DFT results

[LDA] α-Fe2O3, moments aligned ferromagnetically: average DOS within approximately ±0.4 eV of the Fermi level = 1.265 states/eV per atom, spin polarization near the Fermi level = -27.01 %, max. atomic spin moment m_s = 2.870 μ_B [experiment: Fe2O3 (α, R-3c): ordered moment 4.9 μB (for Fe)]
[PBE] MnFeNi2 (Pmmm): average DOS within approximately ±0.4 eV of the Fermi level = 0.941 states/eV per atom, max. atomic spin moment m_s = 2.882 μ_B